PET-MAD-S 1.6 (machine-learned potential) predicts that GaAl₂SrGe (No. 44) (remark: without LO-TO splitting) has a top zone-centre optical mode of 318 cm⁻¹.

HSE06 hybrid DFT gives Pt₂YGe₂ (No. 139) (remark: without LO-TO splitting) a top zone-centre optical mode of 277 cm⁻¹.